Computed values

Q: What does PBE give for the (110) surface of thortveitite (Sc2Si2O7) (C2/m) (15.4 Å film)?
A: The ionization energy is 7.16 eV.

Q: What does PBE give for the (11-20) surface of MgCdZnTe3 (P3m1) (9.1 Å film)?
A: The ionization energy is 5.44 eV.